Compound	Symmetry	Functional	Result	lab value
ULiO3	#161	DFT-r2SCAN	formation enthalpy -3.19 eV atom⁻¹	formation enthalpy -1522.3 kJ/mol (298.15 K, solution calorimetry)
OsB3	P-6m2	DFT-r2SCAN	formation enthalpy -0.07 eV atom⁻¹	-
zirconium silicate	#141	r²SCAN+rVV10	shear modulus 108 GPa; Young's modulus (Y) 279 GPa	shear modulus 109 GPa (zircon, single crystal, 298 K, isotropic average, nonmetamict), Young's modulus 206 GPa (zircon)
Cs3LiNi2O4	I4/mmm	DFT-r2SCAN	crystallographic density D_x 3.67 g/cm3; ΔE vs. competing phases 194 meV atom⁻¹; crystal binding energy relative to isolated atoms 3.63 eV atom⁻¹	-
Fe2O2(OH)Cl	Pmn21	r²SCAN+U+rVV10	formation enthalpy -1.41 eV atom⁻¹	-
NbKS2	#194	DFT-r2SCAN	formation enthalpy -1.40 eV atom⁻¹	-
Gd2MnCl	P63/mmc	DFT-PBE	volume 27.4 Å³ per atom	-
boron oxide	#19	r²SCAN+rVV10	formation enthalpy -2.50 eV atom⁻¹	B2O3 (hexagonal, P3121): formation enthalpy -1272.8 kJ/mol (298 K)